We ran r²SCAN on orthorhombic Cu2HgGeSe2S2 in Fmm2 and found that its electron mass (along c) is 0.090 m_e, its electron mass (along b) is 0.095 m_e and its electron mass (along a) is 0.12 m_e.
We ran r²SCAN+rVV10 on monoclinic CsRbAsH in Cm and found that its electron mass (along b) is 0.22 m_e, its electron mass (at 9° from the normal to the bc plane) is 0.28 m_e and its electron mass (at 9° from c) is 0.48 m_e.
When monoclinic C2H5CuO4P in P2_1/c is calculated with r²SCAN+rVV10, the electron mass (along c) is 42 m_e.
When triclinic C10H16N2O8 in P-1 is calculated with r²SCAN+rVV10, the electron mass (at 18° from the normal to the bc plane) is 2.1 m_e and the electron mass (at 17° from b) is 6.1 m_e.
We ran r²SCAN on monoclinic Y(SH)S in P2_1/m and found that its electron mass (at 9° from the normal to the bc plane) is 0.83 m_e, its electron mass (along b) is 1.3 m_e and its electron mass (at 9° from c) is 1.6 m_e.
When RuHCl6 in C2/m is calculated with r²SCAN+rVV10, the electron mass (at 6° from [101]) is 5.1 m_e, the electron mass (along b) is 6.7 m_e and the electron mass (at 4° from [10−1]) is 8.2 m_e.
When LaCeAsO2 in I4mm is calculated with r²SCAN, the electron mass (in the ab plane) is 13 m_e and the electron mass (along c) is 14 m_e.
When BaSrGeO4 in P21/m is calculated with r²SCAN, the electron mass (along b) is 0.41 m_e, the electron mass (at 7° from the normal to the bc plane) is 0.46 m_e and the electron mass (at 7° from c) is 0.49 m_e.